Computed values

Task: estimate the r²SCAN result for Li2NiO4Zr (space group I-4m2, No. 119).
Answer: computed direct band gap 2.95 eV

Task: estimate the GGA-PBE result for AlFe2Zr (space group Fm-3m, No. 225).
Answer: mass per unit volume 6.89 g/cm³, decomposition energy ΔE_d (compound minus competing phases) 73 meV per atom, atomization energy per atom 5.18 eV atom⁻¹ and density of states at the Fermi energy 1.06 per eV per atom

Task: estimate the r²SCAN+rVV10 result for H2O2Zn (space group Aea2, No. 41).
Answer: magnetic moment 0.0 μB per atom

Q: What does r²SCAN give for La2O7Si2 (space group C2/m, No. 12)?
A: The formation energy from the elements is -3.4 eV atom⁻¹.